Simulation summary

S on Si's site near the interface of pseudomorphic Si0.75Ge0.25 on Si(001), 2.1 Å into the Si0.75Ge0.25 from interface 1, at a site bonded to 4 Si by HISS (remark: one site in one model; the same calculation in HSE06 missed its lab check) → transition level above valence band of Si0.75Ge0.25 (+2/+1) 0.38 eV, transition level above valence band of Si0.75Ge0.25 (+1/0) 1.06 eV